First-principles data

Formula  Symmetry  System  experiment  Method  Remark  Result
SnSi4Ge5  R3m  Al substituting for Si (site 1 of 4), 1 in 16  -  DFT (LDA)  -  DOS near E$_{F}$ (about ±0.4 eV) 0.092 states/eV per atom
Ca$_{3}$As$_{2}$P  P$\bar{6}$2m  $\mathrm{V_{Ca}}^{×}$ (site 2 of 2), 36-atom cell, from the pure elements  -  DFT-PBEsol  -  E$_{form}$ 4.00 eV
GaPd$_{2}$Y  Pnma  -  -  DFT-HSE06  doubtful: it includes the strain energy of another functional's geometry  ΔE$_{f}$ -1.06 eV per atom
La2AgZn3Ga4  P-4m2  -  -  DFT-PBEsol  -  DOS near E$_{F}$ (about ±0.4 eV) 0.368 states/eV per atom
Ir$_{3}$Mn  P6$_{3}$/mmc  -  -  SCAN+rVV10  not the ground state  ΔE$_{f}$ -0.22 eV per atom
Ti$_{8}$C$_{5}$  R$\bar{3}$m  $\mathrm{Cl_{C}}$ (site 2 of 3), 5% Cl  -  MVS  -  DOS near E$_{F}$ (about ±0.4 eV) 0.438 states/eV per atom
CdBr2  R-3m  sheet, 1 layer  -  rVV10  -  m$_{h}$* (harmonic average over directions) 0.892 m_e
CuPtCo  I4mm  -  -  DFT-r2SCAN  -  net magnetic moment μ 0.76 μ_B/atom
Ga$_{2}$NAs  Pm  $\mathrm{O_{N}}$ (site 3 of 3), 1 in 6  -  DFT-r2SCAN  -  a-axis length 6.651 Å; unit cell dimension b 3.495 Å; cell length c 8.688 Å; average bond length at the dopant site (4 nearest neighbors) 2.223 Å; change in average atomic volume 1.410 %
CrSnO2  R-3m  N substituting for O, 1 in 14  -  DFT-PBEsol  doubtful  net spin magnetisation per cell 20.2 μ_B
Np2Se5  P42/nmc  -  -  DFT-r2SCAN  -  DOS near E$_{F}$ (about ±0.4 eV) 0.628 states/eV per atom; spin polarization P close to the Fermi level 79.10 %
Ga$_{5}$N$_{2}$P$_{2}$As (100)  Imm2  5.5 Å film  -  DFT (LDA)  -  VBM depth below vacuum 4.87 eV
titanium(II) sulfide (TiS)  P6$_{3}$/mmc  $\mathrm{Ta_{Ti}}$, 1 in 18  -  rev-vdW-DF2  -  DOS near E$_{F}$ (about ±0.4 eV) 0.624 states/eV per atom
Ir$_{8}$Mn  I4/mmm  -  -  DFT-HSE06  -  DOS near E$_{F}$ (about ±0.4 eV) 0.566 states/eV per atom; spin polarization P close to the Fermi level 9.14 %; maximum local spin moment 3.807 μ_B
V8Au  I4/mmm  (110) surface, 18.8 Å film  -  rev-vdW-DF2  doubtful: it includes the strain energy of another functional's geometry  γ$_{surf}$ 3.23 J m⁻²
BiCaLi (010)  Pnma  11.7 Å film  -  mBEEF  -  electron affinity χ 2.80 eV
Pt$_{14}$MoV  P4/mmm  $\mathrm{Vac_{Pt}}^{×}$ (site 4 of 5), 32-atom cell, from the pure elements  -  r2SCAN+rVV10  doubtful: it includes the strain energy of another functional's geometry  E$_{form}$ 1.50 eV
ordered CdS$_{0.6}$Te$_{0.4}$ (100)  Imm2  8.6 Å film  -  DFT-HSE06  -  electron affinity χ 3.80 eV
Al$_{2}$Ga$_{2}$Eu (100)  I4/mmm  4.2 Å film  -  DFT-HSE06  doubtful: it includes the strain energy of another functional's geometry  γ$_{surf}$ 0.97 J m⁻²
ordered TaSe$_{0.25}$S$_{1.75}$  R3m  -  -  r2SCAN+D3(BJ)  -  bulk elastic modulus 47 GPa
VB$_{2}$F$_{8}$  C2/m  $\mathrm{O_{F}}$ (site 3 of 3), 12.5% O  -  HSE06+D3(BJ)  doubtful  computed largest eigenvalue gap in the neighborhood of the Fermi level 3.799 eV
Ca2Pd2Bi  -  (100) film, about 8 Å thick (on the ordered crystal's own axes)  -  DFT-PBEsol  -  a-axis length 3.713 Å; unit cell dimension b 7.757 Å; mean nearest-neighbor separation 2.849 Å; vertical distance between the top and bottom atoms 6.212 Å
Al$_{6}$Cu$_{5}$Ni (010)  Cmmm  6.2 Å film  -  HSE12s  -  DOS near E$_{F}$ (about ±0.2 eV) 0.250 states/eV per atom
Cu$_{3}$Ba$_{3}$Si$_{2}$  R$\bar{3}$m  $\mathrm{V_{Ba}}^{×}$ (14-fold site), 32-atom cell, from the pure elements  -  DFT-r2SCAN  -  E$_{form}$ 0.33 eV
ordered Ba$_{0.5}$Sr$_{2.5}$Ti$_{2}$O$_{7}$  Cmmm  -  -  rigid-ion Morse (force field)  -  bulk elastic modulus 133 GPa
Y$_{6}$N$_{5}$F (010)  C2/m  10.3 Å film  -  r2SCAN+SOC  -  computed band-gap energy 0.00 eV
Ca2Ni2GaC  Immm  neutral Ga-on-Ca antisite, 24-atom cell, from the pure elements  -  r2SCAN+rVV10  -  E$_{form}$ 2.08 eV
intermetallic Ru2IrRhCo3  Pm  -  -  DFT-r2SCAN  -  DOS near E$_{F}$ (about ±0.4 eV) 1.018 states/eV per atom; spin polarization P close to the Fermi level -31.52 %; maximum local spin moment 2.034 μ_B
TaNi3  P63/mmc  neutral Ta-on-Ni antisite, 24-atom cell, Ni-rich  -  r2SCAN+rVV10  -  E$_{form}$ 3.25 eV
In$_{4}$CuAg$_{2}$ (001)  C2/m  5.4 Å film  -  DFT-r2SCAN  -  mean nearest-neighbor separation 2.685 Å; slab thickness d between the centres of the outermost atoms 3.186 Å; minimum atomic pair distance r$_{min}$ 2.673 Å
CuRh$_{5}$Y$_{6}$ (010)  Cmmm  21.5 Å film  -  r2SCAN+SOC  -  DOS near E$_{F}$ (about ±0.2 eV) 0.522 states/eV per atom
ZnTe  R-3m  sheet, 1 layer  ZnTe (F-43m): ionisation energy = 5.79 eV  rVV10  -  VBM depth below vacuum 5.19 eV